1. Zr2AlN in Pmmn: r2SCAN calculated density 5.83 g cm⁻³, signed distance to the hull of all other phases (positive above) 50 meV per atom, cohesive energy of the solid 6.15 eV atom⁻¹, N(EF) 0.36 per eV per atom
2. Si(HPO4)2 in P1: r2SCAN+rVV10 calculated density 2.66 g cm⁻³, signed distance to the hull of all other phases (positive above) -7 meV per atom, cohesive energy of the solid 5.26 eV atom⁻¹
3. Sm₂FeRh₅B₂ in P4/mbm: r2SCAN calculated density 10.22 g cm⁻³, signed distance to the hull of all other phases (positive above) 75 meV per atom, N(EF) 0.42 per eV per atom
4. Rb4Hf2ZrSn2O12 in P-3m1: r2SCAN calculated density 6.62 g cm⁻³, signed distance to the hull of all other phases (positive above) 59 meV per atom